Computed values

According to DFT-r2SCAN, Pd₂PtAl₆ (No. 71) has a formation energy from the elements of -0.74 eV atom⁻¹.

At the DFT-r2SCAN level, BaLa₃LuSi₃O₁₃(0001) (No. 173) (remark: may be polar) shows a surface formation energy of 1.10 J/m².